Q: What does r2SCAN give for ZrMoZn4 (space group F-43m)?
A: The λ at the reflectance dip is 740 nm and the minimum reflectance of the dip is 49 %.

Task: estimate the r²SCAN+rVV10 result for Nb2NiTe5 (space group No. 63).
Answer: λ at the reflectance dip 440 nm and minimum reflectance of the dip 34 %

Task: estimate the r2SCAN result for ScPt2In7 (space group No. 139).
Answer: λ at the reflectance dip 460 nm and minimum reflectance of the dip 58 %

Task: estimate the r2SCAN result for BaSr2Au4 (space group No. 71).
Answer: λ at the reflectance dip 580 nm and minimum reflectance of the dip 41 %

Task: estimate the r2SCAN result for NbFe4Ag (space group No. 216).
Answer: λ at the reflectance dip 460 nm and minimum reflectance of the dip 49 %

Q: What does r2SCAN give for BaAuZn (space group No. 194)?
A: The λ at the reflectance dip is 660 nm and the minimum reflectance of the dip is 57 %.

Task: estimate the r2SCAN result for Cu2SnS3 (space group No. 36).
Answer: λ at the reflectance dip 480 nm and minimum reflectance of the dip 24 %

Task: estimate the r2SCAN result for Ti4P3 (space group No. 220).
Answer: λ at the reflectance dip 480 nm and minimum reflectance of the dip 40 %

Task: estimate the r2SCAN result for CaMg4Zn2 (space group No. 65).
Answer: λ at the reflectance dip 600 nm and minimum reflectance of the dip 71 %

Q: What does r2SCAN give for ordered Ag2Te0.5S0.5 (space group No. 74)?
A: The λ at the reflectance dip is 510 nm and the minimum reflectance of the dip is 26 %.

Q: What does r2SCAN give for TiVCP (space group P-3m1)?
A: The λ at the reflectance dip is 430 nm and the minimum reflectance of the dip is 42 %.

Task: estimate the r²SCAN+rVV10 result for Ba4Bi2N (space group I4/mmm).
Answer: λ at the reflectance dip 400 nm and minimum reflectance of the dip 29 %